Simulation summary

| compound | symmetry | system | functional | conduction band minimum below the vacuum level [eV] |
|---|---|---|---|---|
| Sr5CaSe6 | C2/m | (010) surface plane, top layer Sr2Se2, then SrCaSe2, from the bulk band edges | r²SCAN+rVV10 | 2.14 |